DFT results

LiSCN (Pnma, no. 62); DFT (r2SCAN); density 1.79 g/cm³; energy above competing phases 122 meV/atom; cohesive energy 4.68 eV/atom
GeTe2 (P-3m1, no. 164); rev-vdW-DF2; calculated band gap 0.0 eV [lab value: GeTe2 (amorphous): optical gap 0.85 eV (film, as-deposited, 100 nm thick, Tauc plot)]
GaSiO3 (P21); hybrid DFT (HSE06); calculated band gap 3.1 eV
SbO2(OH) (P2_1/c, no. 14); the RPA on the volume (on r2SCAN's orbitals); volume by the RPA 10.90 Å³ per atom